tetragonal TaHgCu intermetallic (P4/nmm) / revTPSS / near-Fermi-level density of states (DOS, window half-width ≈ 0.2 eV): 0.579 states/eV per atom
Ba2HfO4 (I4/mmm), at 15 GPa / revPBE0 / calculated bandgap: 5.6 eV